formula & space group & system & theory & remark & result \\
\hline
InGa2N3 & Cmc21 & - & r2SCAN & - & averaged In self-IFC 248 N/m; averaged Ga self-IFC 290 N/m; averaged N self-IFC 277 N/m \\
Zn$_{2}$Ni$_{3}$O$_{8}$ & C2/m & p-type conduction & r²SCAN+U+SOC & The undoped crystal's own electrons and holes change the coefficient by 10 μV/K or more up to 10¹⁹ per cm³ at 900 K, and the second set's often at heavier doping and lower temperature too. Those values hang on the gap, and on giving electrons and holes the same relaxation time. HSE06 gives these bands a gap of 2.32 eV & Seebeck coefficient at 300 K and a carrier concentration of 1e+18 cm⁻³ 700 μV/K; Seebeck coefficient at 300 K and a carrier concentration of 1e+19 cm⁻³ 502 μV/K; Seebeck coefficient at 300 K and a carrier concentration of 1e+20 cm⁻³ 305 μV/K; Seebeck coefficient at 300 K and a carrier concentration of 1e+21 cm⁻³ 118 μV/K \\
SrCaCo(PO$_{4}$)$_{2}$ & P$\bar{1}$ & - & r²SCAN+U & - & root-mean-square displacement of Sr along one axis at 298 K 0.096 Å; root-mean-square displacement of Ca along one axis at 298 K 0.089 Å; root-mean-square displacement of Co along one axis at 298 K 0.085 Å; root-mean-square displacement of P along one axis at 298 K 0.075 Å; root-mean-square displacement of O along one axis at 298 K 0.100 Å \\
CoTa$_{2}$F$_{12}$ & P$\bar{1}$ & - & r²SCAN+U+rVV10 & - & specific heat capacity at constant volume c$_{V}$ (T = 298 K) 0.469 kJ/(kg K) \\